* SnSbAs in P3m1, trigonal: r2SCAN+rVV10 resistivity times mean free path along worst axis 7.20 ×10⁻¹⁶ Ω m²
* Ti3Se in Cmcm, orthorhombic: DFT-r2SCAN bulk modulus 135 GPa
* YRh3P in I4mm: DFT-r2SCAN (remark: metallic, and in good metals electrons carry most of the heat) electronic thermal conductivity by Wiedemann Franz at 300 K (PBEsol) 28 W/(m K), bulk over shear modulus 3.19, longitudinal sound speed 5.43 km/s, transverse sound speed 2.55 km/s, mean sound speed 2.87 km/s, Debye temperature 337 K, minimum lattice thermal conductivity 0.91 W/(m K)
* La2RuRh3Si4 in P-4m2, tetragonal: DFT-r2SCAN quadrupole coupling size (Ru) 10.2 MHz, highest NQR line (Ru) 3.06 MHz
* SnBi in P4/nmm: r2SCAN+rVV10 mean Bader charge (Sn) 0.16 e, mean Bader charge (Bi) -0.16 e
* NbS2 (niobium disulfide) in P-6m2, hexagonal: r2SCAN+rVV10 shifted to the HSE06 gap refractive index at long wavelengths 4.20, electronic permittivity 17.7, refractive index at 589 nm 2.60, birefringence at long wavelengths 1.813, birefringence at 589 nm 1.357, onset of direct absorption at 1 per μm 0.74 eV
* BiMgAuTe3 in P21/m, monoclinic: r2SCAN+rVV10 volume 29.4 Å³/atom
* Pd7PtCu4 in P-1, triclinic: DFT-r2SCAN energy of formation -0.07 eV/atom
* Pd8GeTe2 in C2/m: DFT-r2SCAN volume 16.7 Å³/atom
* NaTl2 in I4/mmm: DFT-r2SCAN mean Bader basin volume (Na) 10.7 Å³, mean Bader basin volume (Tl) 36.6 Å³
* CoRh3 in P-6m2, hexagonal: DFT-r2SCAN permittivity at 633 nm (ε1) -25, permittivity at 633 nm (ε2) 40
* Ir2Ga9 in Pc, monoclinic: DFT-r2SCAN elastic constant (C11) 212 GPa, elastic constant (C12) 74.1 GPa, elastic constant (C13) 46.0 GPa, elastic constant (C22) 205 GPa, elastic constant (C23) 78.1 GPa, elastic constant (C33) 190 GPa